Calculated properties

Rb3UCl7 (space group Cm) by r²SCAN+U -> site moments (U) 1.88 μB
YCe3Na4S8 (space group R-3m, rhombohedral) by r2SCAN -> site moments (Ce) 0.99 μB
PuTl2NaCl6 (space group P21/c, monoclinic) by r²SCAN+U -> site moments (Pu) 4.71 μB
Ir4Ru4Fe (space group I4/mmm, tetragonal) by r2SCAN -> site moments (Fe) 2.99 μB, site moments (Ru) -0.12 μB, site moments (Ir) -0.10 μB